Simulation summary

SnGeSi [Cm, no. 8], +0.8% (100) biaxial strain
functional: PBE
longest Sn–X distance (X = first-shell neighbor): 2.787 Å
lattice strain perpendicular to the (100) planes: -0.534 %

Sn₂Ag₃Pd₃ [Pmm2, no. 25], +3% (001) biaxial strain
functional: PBE
longest Sn–X distance (X = first-shell neighbor): 3.054 Å
lattice strain perpendicular to the (001) planes: -3.669 %

BaSnP2O8 [C2/m], +0.8% uniaxial strain along [001]
functional: PBEsol
longest Sn–X distance (X = first-shell neighbor): 2.062 Å
average Poisson strain: -0.153 %

ordered Sn₀.₅Ge₀.₅O [Cmc2₁, no. 36], external pressure of 2 GPa
functional: rev-vdW-DF2
longest Sn–X distance (X = first-shell neighbor): 2.439 Å
volumetric strain: -6.002 %

Sn₂In₃ [Fmmm, no. 69], +1.6% (001) biaxial strain
functional: PBEsol
longest Sn–X distance (X = first-shell neighbor): 3.441 Å
lattice strain perpendicular to the (001) planes: -2.341 %

ordered Sn₀.₅Ge₀.₂₅Si₀.₂₅ [C2/m, no. 12], +1.5% (100) biaxial strain
functional: PBE
longest Sn–X distance (X = first-shell neighbor): 2.885 Å
lattice strain perpendicular to the (100) planes: -0.617 %

SnIn₃Cu₄ [Pmm2, no. 25], -1.2% [001] uniaxial strain
functional: r²SCAN
longest Sn–X distance (X = first-shell neighbor): 2.797 Å
average Poisson strain: 0.454 %

ordered SnSe₀.₇₅S₁.₂₅ [Cm, no. 8], +1.5% (001) biaxial strain
functional: PBE+D3(BJ)
longest Sn–X distance (X = first-shell neighbor): 2.722 Å
lattice strain perpendicular to the (001) planes: -1.596 %